At the PBEsol on rescaled r2SCAN geometries level, a substrate-free layer, 1.13 nm thick, parallel to the (11-20) plane of molybdenum monophosphide in P-6m2 (slab of 7 atomic layers, ordered Cl adlayer (5.6 atoms/nm²) on the top surface) (remark: not checked against measurements; the adsorbed atoms are so close that they probably repel and overlap) shows an adsorption energy per Cl atom (against ½ Cl2, negative if bound, without zero-point energy) of -2.70 eV.
According to PBEsol on rescaled r2SCAN geometries, a free-standing 1.07 nm thick (100) film of Cu in Fm-3m (6 atomic layers, with 7.8 Cl atoms/nm² adsorbed in an ordered layer on the top face) (remark: not checked against measurements) has an adsorption energy per Cl atom (against ½ Cl2, negative if bound, without zero-point energy) of -2.08 eV.